Computed values

Crystal & Symmetry & Theory & Remark & Mixing energy relative to Li$_{2}$S and Li$_{2}$Se in the Fm$\bar{3}$m structure [meV atom⁻¹] \\
\hline
Li$_{4}$SeS & #123 & PBEsol+D3 & doubtful: it includes the strain energy of another functional's geometry & 6.765 \\